First-principles data

ordered ZnTe0.5S0.5 (I-42d, No. 122), phosphorus substituting for sulfur (P(S)) by r2SCAN, against HSE06's band edges => dopant acceptor level above the valence-band top 0.43 eV, defect's deepest level, from the nearer band edge 0.43 eV